- Be(H2PO2)2 [P41212]: r²SCAN+rVV10 VB1–VB2 splitting 0.00 eV